Simulation summary

At the DFT-r2SCAN level, a Rh$_{2}$BaSi$_{2}$(0 1 0) slab in P2$_{1}$/c (13.3 Å slab) shows a DOS near E$_{F}$ (about ±0.2 eV) of 0.387 states/eV per atom. According to DFT-PBEsol, ZnMg$_{11}$Ba in C2/m has a DOS near E$_{F}$ (about ±0.4 eV) of 0.463 states/eV per atom. At the DFT-PBEsol level, a (10-10) film of Ag2CrO2 (about 10 Å thick, with Au for the outermost Ag) shows a mean nearest-neighbour distance of 2.038 angstrom, a thickness t measured between outermost atomic centres of 9.250 angstrom and a distance from a substituted site to the nearest host atom in the film of 2.334 angstrom. At the DFT-r2SCAN level, a SnNi$_{2}$Pu$_{2}$(1 0 0) slab in P4/mbm (3.5 Å slab) (remark: not the ground state; doubtful: the result may have an error that comes from the set-up or the analysis) shows a maximum site-projected spin moment of 4.883 μB. At the DFT-HSE06 level, neutral antisite antimony on the bromine sublattice (SbBr) in SrCsSbBr$_{6}$ in P312 (27-atom supercell, referenced to the pure elements) (remark: doubtful: it includes the strain energy of another functional's geometry) shows a formation energy E$_{f}$ of 3.42 eV. At the r²SCAN+D3(BJ)-ATM level, N substituting for O (site 3 of 3) in Sc6O5 in C2/m (1 in 15) shows a DOS near E$_{F}$ (about ±0.4 eV) of 0.464 states/eV per atom. According to DFT-HSE06, a neutral Ca vacancy (next to 6 Au, 2 Ca and 6 Sn) in Ca2Au3Sn2 in C2/m (42-atom cell) has a DOS near E$_{F}$ (about ±0.4 eV) of 0.296 states/eV per atom. At the MACE-MPA-0 (machine-learned potential) level, Ni$_{2}$Pt$_{4}$TiZr$_{5}$ in Pm shows a Debye temperature derived from elastic moduli of 237.7 K. According to MACE-MPA-0 (machine-learned potential), Cu$_{6}$SeS$_{3}$Cl$_{4}$ in R3 has a v$_{t}$ (polycrystal) of 1.588 km s⁻¹ and a Debye temperature derived from elastic moduli of 191.8 K. According to DFT-PBEsol, Nb2FePd in P4/mmm has a lowest Γ-point phonon frequency excluding acoustic modes (imaginary reported as negative) of 109.2 cm^-1. At the r²SCAN+rVV10 level, manganese incorporated on the palladium sublattice (MnPd) in ZnCu$_{6}$Pd in P$\bar{6}$m2 (substituted fraction x = 1/6) shows a DOS near E$_{F}$ (about ±0.4 eV) of 0.315 states/eV per atom, a spin polarisation of the electronic states near the Fermi level of -1.02 %, a net spin magnetisation per cell of 4.281 μB and a maximum site-projected spin moment of 4.022 μB. At the DFT-PBEsol level, a neutral V vacancy in Ti3VC2N2 in P4/mmm (32-atom cell) shows a DOS near E$_{F}$ (about ±0.4 eV) of 0.375 states/eV per atom. According to DFT-HSE06, Fe2CoPtNi2 in P4mm (remark: doubtful: it includes the strain energy of another functional's geometry) has a ΔH$_{f}$ of -0.14 eV/atom. At the DFT-r2SCAN level, a neutral bismuth vacancy (VBi) in BiSb$_{2}$Te$_{4}$ in R$\bar{3}$m (periodic cell with 28 atoms) shows a DOS near E$_{F}$ (about ±0.4 eV) of 0.229 states/eV per atom. According to DFT-HSE06, a neutral magnesium vacancy (VMg) (site 2 of 2) in HgCd$_{4}$Mg$_{2}$Se$_{7}$ in R3m (42-atom supercell, referenced to the pure elements) (remark: doubtful: it includes the strain energy of another functional's geometry) has a formation energy E$_{f}$ of 5.86 eV. According to DFT-r2SCAN, the (100) surface of Ba4Sr4Ca5 in I4/m (14.8 Å film) has a mean nearest-neighbour distance of 4.027 angstrom, a slab thickness between the outermost nuclei of 14.55 angstrom and a shortest nearest-neighbor distance of 3.745 angstrom.